CaMgZn [I4mm] / HSE06 (remark: doubtful: it relaxed to a cell whose proportions differ from the given one's by over 8%) / calculated band gap 0.00 eV
Pt2CdAl [P4/mmm, tetragonal], in the Pt2CdZn lattice / PBEsol+SOC / calculated band gap 0.00 eV
MgHgSe2 [Pmn21] / B3PW91 / calculated band gap 1.68 eV
AlB2PAs2 [Imm2, orthorhombic], at 5 gigapascals / r2SCAN50 / calculated band gap 3.36 eV